Ge5Sn7 (Cm) by LDA => average DOS within approximately ±0.4 eV of the Fermi level 0.135 states/eV per atom